First-principles data

Compound	System	Theory	Remark	Stable charge state at the VBM of amorphous Al₂O₃ [e]	Charge state of lowest formation energy at the conduction band minimum of amorphous Al₂O₃ [e]
missing O atom with F added, near the boundary of amorphous Al₂O₃ on amorphous SiO₂	1.7 Å into the amorphous SiO2 from interface 1	TASK	one site in one model; shallow levels aren't counted; includes a wider rearrangement of the stack	1	-1